DFT results

gaseous bis(hexafluoroacetylacetonato)palladium (Pd(hfac)2), C atom (bonded to H and 2 C; one of 2 alike), molecule in vacuo | r²SCAN+rVV10 | internuclear distance of the carbon-hydrogen bond: 1.08 Å | C-C bond distance: 1.39 Å
F-transfer step from adsorbed WOF2 to the W(110) surface, WOF2* → WOF* + F* | harmonic transition-state theory on rev-vdW-DF2 (remark: this method missed its lab check on barriers) | log10 of the forward rate constant in s⁻¹ at 200 °C: 11.0 | log10 of the forward rate constant in s⁻¹ at 300 °C: 11.3 | log10 of the forward rate constant in s⁻¹ at 400 °C: 11.6 | log10 of the reverse rate constant in s⁻¹ at 300 °C, per site at unit coverages: 8.5 | log10 of the reactive uptake coefficient per gas-surface collision at T = 300 °C: 0.0
amorphous In-Ga-Zn oxide (In:Ga:Zn = 1:2:1), O atom (of a hydroxyl; neighbours Zn at 1.99 Å (which has 4 O), Zn at 2.02 Å (4 O), Zn at 2.14 Å (4 O); H at 0.966 Å; 0.97 Å from the defect) at interstitial H (charge -1; as a hydroxyl; nearest metals Zn at 2.5 Å, Zn at 2.5 Å, Zn at 2.5 Å, Ga at 3.2 Å and Ga at 3.2 Å) | LAK on r²SCAN geometries (remark: such values missed their lab check; a learned potential made the glass; metals trap two of the electrons, and in HSE06 such forms are almost never as stable as charge +1; includes a lasting rearrangement of the glass) | ¹⁷O C_Q: -6.77 MHz | EFG asymmetry parameter η: 0.21
(0001) face of beta-Si3N4 carrying 6.0 NH2 sites and 6.0 NH sites per nm², band of the scissor of NH2 bonded to two Si (one mode per cell) at the reacting site after the step N-MoF5* + NH3 → N-MoF4(NH2)* + HF (earlier: MoF6 binds at N-H and loses F as HF; one surface proton had also moved), 1.5 nm² supercell | r²SCAN+rVV10 (remark: not checked against measurements; the product may have lower forms) | absolute IR intensity A per cell (E-field perpendicular to the surface): 32 km/mol
the aqueous cleavage of the Ti-O bond of Ti(OH)3-OTi(OH)3 (a cluster model of TiO2) by HO2⁻ (keeping its O-O bond), 3 further explicit waters, etchant at 1 mol/L, a path on which the metal first binds the new group | PBE0-D3(BJ)/SMD//B3LYP-D4 (remark: this method missed its lab check; includes the metal's uptake of water; the metal may hold too few waters; forms with a further bridge, which can be much lower, were left out) | ΔG of the reactant complex vs. separated reactants (25 °C): -49.3 kJ mol⁻¹ | Gibbs free energy of the first transition state (Ti-O bond formation) relative to the separated reactants at 25 °C: -24.5 kJ mol⁻¹ | G_rel of the 1st intermediate (intact bond, new metal-bound group other than H2O, T = 25 °C, referenced to separated reactants): -28.1 kJ mol⁻¹ | Gibbs free energy of the second transition state (H transfer) relative to the separated reactants at 25 °C: -28.2 kJ mol⁻¹ | second-intermediate free energy referenced to the free reactants (bond not yet broken, entering group other than water bonded to the metal, 25 °C): -54.2 kJ mol⁻¹ | Gibbs free energy of the third transition state (Ti–O bond formation with 2 H transfers) relative to the separated reactants at 25 °C: -56.8 kJ mol⁻¹
4H-SiC, vanadium atom occupying a silicon lattice site complexed with hydrogen at an interstitial site, 4H polytype, charge 0, Cs symmetry, local vibrational mode: the 2nd highest of 3, a bend or wag of H across its bond to C | RPBE at r²SCAN's lattice | harmonic vibrational frequency: 1358 cm-1
antipolar orthorhombic (Pbca) ZrO2 with Ce on 12.5% of the cation sites, with the dopants filling adjacent cation planes in turn, normal to the polar phase's c axis, stress-free, Zr28Ce4O64 cell | DFT (r2SCAN) | shortest cell edge in the pseudocubic setting: 5.105 Å | intermediate edge length of the pseudocubic cell: 5.150 Å | max(a_pc, b_pc, c_pc): 5.302 Å
electron-impact cracking of Ge(SH)3 gas to Ge(SH)2⁺ + SH + 2e⁻ | r²SCAN-D4//ωB97X-D3(BJ) (remark: not checked against measurements) | thermochemical reaction threshold ΔE(0 K): 10.29 eV
otherwise H-covered GaN(0001), reaction NH2* + H* → NH3(g) (recombinative desorption) at two neighbouring top atoms (In-NH2 and Ga-H), H on three top atoms in four, 1.05 nm² cell | transition-state theory on HSE06-D3(BJ)//r²SCAN+rVV10 (remark: r2SCAN+rVV10 missed its lab check on barriers; the products lie above the transition state; the surface rearranged as it relaxed) | base-10 logarithm of the barrier-crossing rate constant in s⁻¹ at 700 °C: 3.4 | base-10 logarithm of the barrier-crossing rate constant in s⁻¹ at 900 °C: 5.2 | base-10 logarithm of the barrier-crossing rate constant in s⁻¹ at 1100 °C: 6.5
SrTiO3 (perovskite, 4 f.u. cell, 3 Ba in place of Sr), lowest arrangement found, (111) film clamped to the lattice of SrRuO3, space group Pm, pseudocubic axes a ≤ b ≤ c, single domain at 0 K and fixed strain | DFT (LDA) (remark: the same calculation in r2SCAN+rVV10 missed its lab check; functionals disagree over twofold along one direction; for one orientation of the dopants; the cell is polar, so this may be a frozen ferroelectric's response; omits the quantum motion that keeps real SrTiO3 non-polar) | min. principal dielectric constant (static): 198 | intermediate principal static dielectric constant: 221 | static relative permittivity ε_r (maximum principal value): 263
electron-attachment-induced cleavage of vapor-phase CBr2I2 into neutral CBr2I and the atomic iodine anion | r²SCAN-D4//ωB97X-D3(BJ) (remark: not checked against measurements) | thermochemical reaction threshold ΔE(0 K): -1.60 eV
bare a-InGaZnO4, I atom (bonded to Si, and to Ga of the surface) of intact adsorbed SiH2I2, adsorption density 0.86 nm⁻² | r²SCAN ΔSCF on r²SCAN+rVV10 geometries (remark: not checked against measurements; one small patch, and a learned potential made the glass; at best metastable, as a reacted form is lower) | I 3d5/2 XPS chemical shift referenced to the I atom bonded to Si in the free SiH2I2 molecule: -1.12 eV | I 3d5/2 XPS shift due to initial-state effects, relative to Si-bound I in SiH2I2 vapor: 0.42 eV | core-hole screening part of the I 3d5/2 CLS relative to I bonded to Si in an isolated SiH2I2 molecule: -1.54 eV
bare Ru(0001) slab, O atom (in C2H3O; bonded to C, and to Ru of the surface) of reacted MeCHO (split into C2H3O (on Ru) and H (on Ru)), adsorption density 0.99 nm⁻² | RPBE ΔSCF on r²SCAN+rVV10 geometries (remark: not checked against measurements; other products may be lower) | core-level O 1s binding-energy shift (relative to O bonded to C in gaseous MeCHO, after adding the adsorbate-free surface's work function): -2.67 eV
gas-phase reaction Al(C2H5)2(MeCp) → Al(C2H5)2 + MeCp | a collision-limit estimate on CCSD(T)//PBE0-D3(BJ) with Lindemann falloff (remark: not checked against measurements) | decadic logarithm of the maximum rate coefficient in s⁻¹ at 300 °C in 100 Pa of N2: -9.6
Al(CH3)2Cl* dissociation to Al(CH3)Cl* + CH3* on RuAl(100)-Al | RPBE//rev-vdW-DF2 | activation energy from the adsorbed reactant: 0.79 eV | transition-state energy referenced to the vapor-phase reactant: -0.10 eV
additional O atom in a-Ti42Si8N50, mean over sampled cells, zero-point vibrations neglected | RPBE on rescaled r²SCAN geometries (remark: not checked against measurements; a learned potential made the glass) | dissolution energy per atom from gaseous triplet O2 at the most stable site: -3.95 eV
monoclinic HfO2 (P21/c, monoclinic), tungsten at an interstitial site, q = +1, S = 1/2, approximately C1 symmetry | r²SCAN on HSE06 geometries | total hafnium spin population: 0.08 electrons | total oxygen spin population: 0.24 electrons | total tungsten spin population: 0.68 electrons
(2×1)-reconstructed Si(100) carrying one F on every dimer atom, etch step (*Si)2GeF2 + HF(g) → (*Si)GeF3 + *SiH (HF breaking the Ge-Si back bond; once the site has reacted with 1 F2; Ge in place of the reacting Si atom), surface unit cell of 1.18 nm² | transition-state theory on rev-vdW-DF2//r²SCAN+rVV10 (remark: r2SCAN+rVV10 missed its lab check on barriers) | log10 of the reaction rate per free site (s⁻¹) from the gas at 1 Torr and 25 °C: -19.3 | log10 of the reaction rate per free site (s⁻¹) from the gas at 1 Torr and 250 °C: -9.8 | log10 of the reaction rate per free site (s⁻¹) from the gas at 1 Torr and 600 °C: -4.6 | log10 k_ads→TS (s⁻¹) at 25 °C, adsorbed state as reactant: -14.0 | log10 k_ads→TS (s⁻¹) at 250 °C, adsorbed state as reactant: -2.7 | log10 k_ads→TS (s⁻¹) at 600 °C, adsorbed state as reactant: 3.2
TiH(NH)F(ads) → TiH(NH)(ads) + F(ads) on TiN(100) with mixed N/Ti termination | harmonic transition-state theory on optB88-vdW//rev-vdW-DF2 (remark: the same calculation in rev-vdW-DF2 missed its lab check on barriers) | log10 of the forward rate constant in s⁻¹ at 200 °C: -6.8 | log10 of the forward rate constant in s⁻¹ at 300 °C: -3.4 | log10 of the forward rate constant in s⁻¹ at 400 °C: -1.1 | log10 of the reverse rate constant in s⁻¹ at 300 °C, per site at unit coverages: 6.7
model native CuO_x surface (Cu2O(100), 5.6 bridge-bonded OH per nm²) relative to an amorphous SiO2 surface (4.1 OH per nm²), initial uptake of (1-ethyl-1,4-cyclohexadiene)(ethylbenzene)ruthenium with no inhibitor, precursor pressure at the surface 10 Pa | transition-state theory on HSE06-D3(BJ)//r²SCAN+rVV10 (no better than guessing on published processes) (remark: r2SCAN+rVV10 missed its lab check on sticking probabilities; first steps on ideal surfaces, not a film's selectivity; one patch of a glass that a learned potential made; the limits are for a further step that takes 1 s or no time; the reference surface relaxed to a lower form; the slab has a lower form; this approach missed its lab check on selectivity; uptake on SiO2 is rough; uptake on oxidised Cu may be too low) | lower limit of log10 of the uptake rate on oxidized Cu over that on SiO2 at 150 °C: -17.6 | lower limit of log10 of the uptake rate on oxidized Cu over that on SiO2 at 250 °C: -17.8 | lower limit of log10 of the uptake rate on oxidized Cu over that on SiO2 at 350 °C: -15.5 | upper limit of log10 of the uptake rate on oxidized Cu over that on SiO2 at 150 °C: 5.1 | upper limit of log10 of the uptake rate on oxidized Cu over that on SiO2 at 250 °C: -2.6 | upper limit of log10 of the uptake rate on oxidized Cu over that on SiO2 at 350 °C: -1.0
bare Ta(110), surface Ta atom (bonded to 10 Ta, and to 2 C and 2 O of the adsorbate; level with the adsorbate-free surface's top heavy atom) beside the adsorbed product of the step Ru(dmbd)(CO)3 → Ru(dmbd)(CO)2* + CO* (dmbd = 2,3-dimethylbutadiene), coverage 0.81 per nm² | r²SCAN ΔSCF on r²SCAN+rVV10 geometries (remark: its lab check passed, but had no case like this; the product may have lower forms) | tantalum 4f7/2 electron binding energy below the Fermi level after calibration against a single experimental peak: 22.41 eV | XPS chemical shift of Ta 4f7/2 from the substrate component: 0.84 eV | initial-state contribution to the Ta 4f7/2 core-level shift relative to the substrate peak: 0.78 eV | final-state contribution to the Ta 4f7/2 core-level shift relative to the substrate peak: 0.06 eV
Cl at the coincidence interface of Mo(110) with Si-terminated 3C-SiC(111), substituting on the most open Mo site, one solute atom per 0.84 nm², matched at 6:5 surface cells, rotated by 19.5°, SiC strained by 2.3% and 0.2% | DFT (r2SCAN) (remark: not checked against measurements; an idealized interface, with no sites tried inside the SiC) | segregation energy relative to a substitutional site in bulk Mo (negative = favorable segregation): -2.11 eV
α-Co, manganese-vacancy pair (Mn_Co–Vac_Co), in the energetically most favorable arrangement on its migration route | DFT-PBEsol (remark: a rival form or path lies close; a doubtful electronic state; the same calculation in RPBE missed its lab check) | lowest principal value of the force dipole tensor (positive when it dilates the crystal): -6.9 eV | intermediate eigenvalue of the elastic dipole tensor (positive for lattice expansion): -6.1 eV | elastic dipole tensor, max. principal value (> 0 for expansion): -5.4 eV
Ag (Fm-3m), Ga on Ag's site at the intrinsic stacking fault on (111), relative to its site in the bulk | RPBE on rescaled r²SCAN geometries (VASP) (remark: not checked against measurements) | site energy ΔE in a hexagonal (ABA) stacking environment, 1.2 Å from the central plane of the planar defect: -0.011 eV | segregation energy in a cubic-stacked layer 3.6 Å from the fault centre: 0.002 eV
single substitutional Mg impurity in the surface plane of Rh(110) | rev-vdW-DF2 | signed vertical distance of Mg above the clean slab's top atoms: 0.30 Å | off-center displacement of Mg: 0.30 Å | shortest Mg–Rh distance: 2.75 Å | Bader net atomic charge Q(Mg): 1.40 e | greatest distance moved by a host atom: 0.04 Å
the gas-phase dissociative electron attachment e⁻ + LaFCl2 → LaFCl⁻ + Cl | ωB97M-V//ωB97X-D3(BJ) (remark: not checked against measurements) | thermochemical reaction threshold ΔE(0 K): 4.30 eV
third intermediate in the aqueous cleavage of the Si-O bond of Si(OH)3-OSi(OH)3 (a cluster model of SiO2) by water (helped by NH4⁺), 3 further explicit waters, etchant at 1 mol/L, associative path; at this point: adduct | ωB97M-V/SMD//B3LYP-D4 | Si-O WBO (bond to leaving group): 0.28 | IAO partial charge of the central Si: 1.89 e | partial charge on the leaving oxygen from intrinsic atomic orbital analysis: -0.85 e
a bilayer of WSSe (S-W-Se from the bottom) in AbA CaC stacking, sites lettered from the bottom, anions in capitals | optB86b-vdW (remark: not checked against measurements) | valence band edge referenced to the upper vacuum level: -4.498 eV | E_C − E_vac,top: -3.485 eV
Ru(C2H4)(CO)2(g) dissociating to Ru(C2H4)(CO)(g) and CO(g) | r²SCAN-D4//ωB97X-D3(BJ) (remark: not checked against measurements; a ground state's spin is unsure) | ΔE_diss(0 K): 2.19 eV
OH-terminated amorphous SiO2 (4.1 OH nm⁻²), reaction O-H* + Ru(C6H6)(chd) → O-Ru(C6H6)(chd·H)* (Ru(C6H6)(chd) = (benzene)(1,3-cyclohexadiene)ruthenium) at a full inhibitor layer of (dimethylamino)trimethylsilane (bound by SiMe3(NMe2) + H* → SiC3H9* + C2H7N; 2.8 per nm²), less one molecule per cell,, 1.45 nm² surface unit cell | rev-vdW-DF2//r²SCAN+rVV10 (remark: not checked against measurements; an unconfirmed saddle; one patch of a glass that a learned potential made; the slab has a lower form) | saddle-point energy relative to the isolated reactants: 0.89 eV | activation barrier relative to the adsorbed state: 1.48 eV | ΔE_TS, inhibited minus uninhibited surface, each at its best site: 1.12 eV
MoOBr2 surface species on tetragonal MoSi2(110) with Mo and Si in the outermost layer | RPBE//rev-vdW-DF2 (remark: the same calculation in rev-vdW-DF2 missed its lab check) | E_ad (negative = bound): -2.97 eV | formation energy ΔE_f with respect to solid molybdenum and gaseous HBr, H2O and H2: -2.56 eV
polar orthorhombic (Pca21) HfO2 with Si on 3.12% of the cation sites and Ti on 3.12% of the cation sites, stress-free, one quasi-random Hf30SiTiO64 cell | DFT (r2SCAN) (remark: not checked against measurements) | one third of the trace of the optical dielectric tensor: 4.72